Calculations on Lu on Hf's site next to Sn on Hf's site in monoclinic HfO2 (P21/c) (charge -1, atom: Sn with 7 O at 2.00 to 2.52 Å, part of the defect) with r2SCAN ΔSCF (remark: such values missed their lab check, which had only other elements) yield a Sn 3d XPS chemical shift vs. Sn on the Hf site (q = 0) of -0.26 eV, an initial-state component of the Sn 3d XPS chemical shift, referenced to tin substituting for hafnium in the 0 charge state of -0.27 eV and a final-state relaxation contribution to the Sn 3d BE shift (reference: Sn on the Hf sublattice at charge 0) of 0.01 eV.
With r2SCAN ΔSCF, we obtain for the vacancy–Sn complex (V_P–Sn_In) in zinc-blende indium phosphide (F-43m, cubic) (charge 0, atom: Sn with 3 P at 2.60 to 2.64 Å, part of the defect) (remark: such values missed their lab check, which had only other elements; one k-point can split like atoms by about 0.3 eV) a Sn 3d XPS chemical shift vs. Sn on the In site (q = +1) of -1.24 eV, an initial-state component of the Sn 3d XPS chemical shift, referenced to tin substituting for indium in the +1 charge state of -1.23 eV and a final-state relaxation contribution to the Sn 3d BE shift (reference: Sn on the In sublattice at charge +1) of -0.01 eV.
Calculations on the H–F complex (H_i–F_O) in romarchite (tin monoxide) (charge +2, atom: Sn with 3 O at 2.11 to 2.33 Å and 1 F at 2.48 Å, 2.5 Å from the defect) with HSE06 ΔSCF on r2SCAN geometries (remark: such values missed their lab check, which had only other elements) yield an EB(Sn 3d) − EB(Sn 3d, perfect crystal) of 0.62 eV.